Computed values

Experimentally, unstrained CdS (hawleyite, F-43m) has a refractive index of 2.5 (at 589 nm). Experimentally, unstrained CdS (zincblende, F-43m) has an electronic permittivity of 5.27. r2SCAN+D4 gives zinc-blende CdS [F-43m] (+0.8% uniaxial strain along [111]) a mean clamped-ion dielectric constant of 5.500 and a directionally averaged long-wavelength refractive index of 2.345.